First-principles data

crystal; space group; case; method; ⁷³Ge NQCC (eQV_zz/h) [MHz]; local spin population from Voronoi analysis [electrons]
α-quartz silicon(IV) oxide; P3221, trigonal; C_O-Ge_Si associate, charge -1, spin 1/2, about C1 symmetry, nucleus: Ge with 3 O at 1.78 Å and 1 C at 1.82 Å, part of the defect, 1.82 Å from the atom with the most spin; DD-PBE0 on HSE06 geometries; 80.7; 0.033